Within mTASK, chalcopyrite CuGaS<sub>2</sub> (I-42d) is found to have a calculated mTASK lowest direct band gap minus fundamental band gap of 0.00 eV.